Computed values

When HfS2, P-3m1 phase, with 11.1% of Hf replaced by Ta (1.7 × 10^21 cm^-3) (bulk layered crystal, periodic array of neutral dopants, at the undoped r2SCAN+rVV10 lattice, no spin-orbit coupling) is calculated with HSE06 on r²SCAN+rVV10 geometries (remark: not checked against measurements; its carriers are neither clearly free nor bound), the mean energy of the lowest minority-spin Ta d level in the conduction band (above the valence band edge) is 2.57 eV, the bottom of the lowest minority-spin Ta d level in the conduction band (above the valence band edge) is 2.53 eV, the top of the lowest minority-spin Ta d level in the conduction band (above the valence band edge) is 2.62 eV, the filling of the lowest minority-spin Ta d level in the conduction band is 0.0 % and the share on Ta of the lowest minority-spin Ta d level in the conduction band is 44 %.